Compound; Symmetry; Theory; Mean interatomic distance between bismuth and its 8 nearest neighbouring atoms [angstrom]
Li9BiSb2; Immm, No. 71; GGA-PBEsol; 2.862